Sr₉Sb₃N₂ (space group P-3m1, No. 164) by r²SCAN+rVV10 => imaginary part of the interband dielectric function at 0.5 eV 14, imaginary part of the interband dielectric function at 0.75 eV 5.8, imaginary part of the interband dielectric function at 1 eV 5.3, imaginary part of the interband dielectric function at 1.25 eV 7.2, imaginary part of the interband dielectric function at 1.5 eV 6.7, imaginary part of the interband dielectric function at 2 eV 1.4
Rh₃CuB₂ (space group C2/m, No. 12) by r2SCAN => imaginary part of the interband dielectric function at 3 eV 13, imaginary part of the interband dielectric function at 5 eV 8.5
TiTaSi (space group Fddd, No. 70) by r2SCAN => imaginary part of the interband dielectric function at 3 eV 16, imaginary part of the interband dielectric function at 5 eV 9.4
Ca4La2Bi3O2 (space group I4/mmm) by r²SCAN+rVV10 => imaginary part of the interband dielectric function at 3 eV 6.4, imaginary part of the interband dielectric function at 5 eV 9.7
Zr₆ON₅ (space group C2/m, No. 12) by r2SCAN => imaginary part of the interband dielectric function at 0.5 eV 133, imaginary part of the interband dielectric function at 0.75 eV 66, imaginary part of the interband dielectric function at 1 eV 35, imaginary part of the interband dielectric function at 1.25 eV 19, imaginary part of the interband dielectric function at 1.5 eV 11, imaginary part of the interband dielectric function at 2 eV 4.8
SrY2Ag2 (space group P4/mbm) by r2SCAN => imaginary part of the interband dielectric function at 0.5 eV 88, imaginary part of the interband dielectric function at 0.75 eV 49, imaginary part of the interband dielectric function at 1 eV 39, imaginary part of the interband dielectric function at 1.25 eV 22, imaginary part of the interband dielectric function at 1.5 eV 16, imaginary part of the interband dielectric function at 2 eV 9.1
RhPt2B (space group Pmmn) by r2SCAN => imaginary part of the interband dielectric function at 0.5 eV 106, imaginary part of the interband dielectric function at 0.75 eV 88, imaginary part of the interband dielectric function at 1 eV 58, imaginary part of the interband dielectric function at 1.25 eV 39, imaginary part of the interband dielectric function at 1.5 eV 28, imaginary part of the interband dielectric function at 2 eV 16
Mg₃Pt₂Ag (space group Cmmm, No. 65) by r2SCAN => imaginary part of the interband dielectric function at 0.5 eV 71, imaginary part of the interband dielectric function at 0.75 eV 45, imaginary part of the interband dielectric function at 1 eV 38, imaginary part of the interband dielectric function at 1.25 eV 26, imaginary part of the interband dielectric function at 1.5 eV 17, imaginary part of the interband dielectric function at 2 eV 12
PdIrTe₃ (space group Cmc2₁, No. 36) by r2SCAN => imaginary part of the interband dielectric function at 0.5 eV 47, imaginary part of the interband dielectric function at 0.75 eV 34, imaginary part of the interband dielectric function at 1 eV 28, imaginary part of the interband dielectric function at 1.25 eV 24, imaginary part of the interband dielectric function at 1.5 eV 18, imaginary part of the interband dielectric function at 2 eV 15
HfTiPd4 (space group C2/m) by r2SCAN => imaginary part of the interband dielectric function at 0.5 eV 31, imaginary part of the interband dielectric function at 0.75 eV 28, imaginary part of the interband dielectric function at 1 eV 26, imaginary part of the interband dielectric function at 1.25 eV 14, imaginary part of the interband dielectric function at 1.5 eV 11, imaginary part of the interband dielectric function at 2 eV 14
La₆P₂NSe₃ (space group C2/m, No. 12) by r²SCAN+rVV10 => imaginary part of the interband dielectric function at 0.5 eV 15, imaginary part of the interband dielectric function at 0.75 eV 11, imaginary part of the interband dielectric function at 1 eV 5.3, imaginary part of the interband dielectric function at 1.25 eV 2.4, imaginary part of the interband dielectric function at 1.5 eV 1.3, imaginary part of the interband dielectric function at 2 eV 0.81
YSc₄Pt₅ (space group P4/mmm, No. 123) by r2SCAN => imaginary part of the interband dielectric function at 3 eV 3.4, imaginary part of the interband dielectric function at 5 eV 17
CuInGa (space group F-43m) by r2SCAN => imaginary part of the interband dielectric function at 3 eV 7.0, imaginary part of the interband dielectric function at 5 eV 5.0
BaPt₂Cu₃ (space group P6/mmm, No. 191) by r2SCAN => imaginary part of the interband dielectric function at 3 eV 11, imaginary part of the interband dielectric function at 5 eV 4.7
LaRhBr (space group R-3m, No. 166) by r²SCAN+rVV10 => imaginary part of the interband dielectric function at 3 eV 11, imaginary part of the interband dielectric function at 5 eV 7.6
SrPt₂InGe (space group P4/nmm, No. 129) by r2SCAN => imaginary part of the interband dielectric function at 3 eV 7.4, imaginary part of the interband dielectric function at 5 eV 5.7
BaScMgSn₂ (space group I-4m2, No. 119) by r2SCAN => imaginary part of the interband dielectric function at 0.5 eV 2.8, imaginary part of the interband dielectric function at 0.75 eV 9.7, imaginary part of the interband dielectric function at 1 eV 22, imaginary part of the interband dielectric function at 1.25 eV 18, imaginary part of the interband dielectric function at 1.5 eV 15, imaginary part of the interband dielectric function at 2 eV 16
Ce₃In (space group Pm-3m, No. 221) by r2SCAN => imaginary part of the interband dielectric function at 0.5 eV 65, imaginary part of the interband dielectric function at 0.75 eV 60, imaginary part of the interband dielectric function at 1 eV 64, imaginary part of the interband dielectric function at 1.25 eV 45, imaginary part of the interband dielectric function at 1.5 eV 33, imaginary part of the interband dielectric function at 2 eV 25
D1a WNi₄ by r2SCAN => imaginary part of the interband dielectric function at 3 eV 25, imaginary part of the interband dielectric function at 5 eV 8.0
Zr2Si (space group I4/mcm) by r2SCAN => imaginary part of the interband dielectric function at 0.5 eV 39, imaginary part of the interband dielectric function at 0.75 eV 36, imaginary part of the interband dielectric function at 1 eV 36, imaginary part of the interband dielectric function at 1.25 eV 27, imaginary part of the interband dielectric function at 1.5 eV 22, imaginary part of the interband dielectric function at 2 eV 19
MoRh2Pt (space group Amm2) by r2SCAN => imaginary part of the interband dielectric function at 3 eV 32, imaginary part of the interband dielectric function at 5 eV 8.2
Pd₂Pt₈Zn (space group C2/m, No. 12) by r2SCAN => imaginary part of the interband dielectric function at 0.5 eV 194, imaginary part of the interband dielectric function at 0.75 eV 120, imaginary part of the interband dielectric function at 1 eV 79, imaginary part of the interband dielectric function at 1.25 eV 51, imaginary part of the interband dielectric function at 1.5 eV 39, imaginary part of the interband dielectric function at 2 eV 24
IrPdSb₄ (space group P2₁/c, No. 14) by r2SCAN => imaginary part of the interband dielectric function at 3 eV 16, imaginary part of the interband dielectric function at 5 eV 8.7
La₂MgZn₄In₃ (space group P-4m2, No. 115) by r2SCAN => imaginary part of the interband dielectric function at 0.5 eV 55, imaginary part of the interband dielectric function at 0.75 eV 30, imaginary part of the interband dielectric function at 1 eV 25, imaginary part of the interband dielectric function at 1.25 eV 26, imaginary part of the interband dielectric function at 1.5 eV 21, imaginary part of the interband dielectric function at 2 eV 21